{"formula": "clean bixbyite Y2O3(111) surface", "case": "surface Y atom (bonded to 5 O, and to 2 F of the adsorbate; 0.8 Å below the adsorbate-free surface's top heavy atom) beside reacted MoF6 (split into F5Mo (on O and Y) and F (on Y)), adsorbed at a surface density of 0.52 × 10¹⁴ per cm²", "xc": "HSE06 ΔSCF on r2SCAN+rVV10 geometries", "remark": "its lab check passed, but had no case like this; its calibration, in a metal, may not carry over; other products may be lower; less sure for a transition metal in a compound", "Y 3d5/2 core ionization energy (relative to the vacuum level of the surface with no adsorbate, calibrated using one experimental peak) [eV]": 161.34}